PBE0@PBE predicts that the (110) face of hafnon (HfSiO4) (film 7.0 angstroms in thickness) has an electron affinity (EA) of 2.8 eV.
LAK predicts that neutral interstitial H in AlIr (R-3m, rhombohedral) (32-atom simulation cell, Al-rich chemical potentials) (remark: doubtful: it includes the strain energy of another functional's geometry) has an E_form of 1.0 eV.